First-principles data

DFT (r2SCAN) run on AuIn in P21/m finished: compression modulus = 85 GPa
DFT (PBEsol) run on NaCl-type ThS finished: compression modulus = 132 GPa; vs experiment: bulk modulus 145 GPa (powder, isothermal, static compression)
DFT (r2SCAN) run on tetragonal BaLaTi₂C₅ (barium lanthanum titanium carbide) in P4/mmm finished: compression modulus = 122 GPa
DFT (PBEsol) run on cubic Ba₂GaSbO₆ in Fm3̄m finished: compression modulus = 154 GPa